Simulation summary

elementary step hfac* + CH3OH* → H(hfac)* + CH3O* over Ru(0001), Hhfac: hexafluoroacetylacetone (enol), hfac: hexafluoroacetylacetonate | optB88-vdW//rev-vdW-DF2 (remark: not checked against measurements) | reaction energy (each species adsorbed separately): -0.22 eV
amorphous ZrSiO4, reaction Si-O + H2O → Si-OH + H-O of one molecule with one Si-O bond, at one 1.62 Å bond picked for a low product, with the attacked Si bonded to 4 O, and the leaving O to 1 Si and 2 Zr at angles of 90° and 171° to the bond | PBE0-D3(BJ) on r2SCAN+rVV10 geometries (remark: barely checked against measurements; a learned potential made the glass; other bonds change too; probably about 0.2 eV too low, to judge by coupled cluster on molecules; the search is unsure in glasses with a metal; the attacked bond doesn't fully break; a higher saddle may lie on the way) | transition-state energy (relative to the free gas and the empty glass): 0.30 eV
SiH4 adsorbed on amorphous HfO2 with 6.7 F per nm², coverage 0.84 per nm², intact | r2SCAN+rVV10 (remark: one small patch, and a learned potential made the glass; the surface is metastable, as it has a lower form) | net Bader charge on the adsorbate: 0.03 e | vacuum level shift on adsorption: -0.24 eV
NF3 on Si(111) terminated by one H atom per surface Si atom, molecular adsorption, coverage 0.87 nm⁻² | r2SCAN+rVV10 (remark: not checked against measurements; at best metastable, as a reacted form is lower in r2SCAN+rVV10) | adsorption energy (negative if bound): -0.14 eV